Calculated properties

When B on the Si site paired with H in an interstitial position in low quartz (silicon dioxide) (charge +1, spin 1/2, about C1 symmetry, nucleus: O with 1 B at 1.48 Å and 1 Si at 1.71 Å, with the most spin) is calculated with HSE06 (remark: HSE06, which gave the structure, may spread the hole too far), the isotropic ¹⁷O hyperfine coupling a is -45.0 MHz, the axial ¹⁷O hyperfine coupling b (A∥ = a + 2b) is -97.6 MHz, the quadrupole coupling eQVzz/h of ¹⁷O is 9.83 MHz, the field-gradient asymmetry η is 0.77, the net spin on the atom (in its Voronoi cell) is 0.606 electrons and the net s spin on the atom (in its PAW sphere) is 0.010 electrons. We ran DD-PBE0 on HSE06 geometries on Al on the Hf site in polar orthorhombic hafnium dioxide (space group Pca2_1, #29) (charge +1, spin 1, about C1 symmetry, nucleus: O with 3 Hf at 2.04 to 2.12 Å, 2.65 Å from the atom with the most spin) (remark: a lower, rearranged state exists; the electron may be partly the host's own) and found that its isotropic ¹⁷O hyperfine coupling a is -1.74 MHz, its axial ¹⁷O hyperfine coupling b (A∥ = a + 2b) is -3.14 MHz, its quadrupole coupling eQVzz/h of ¹⁷O is 1.09 MHz and its net spin on the atom (in its Voronoi cell) is 0.033 electrons.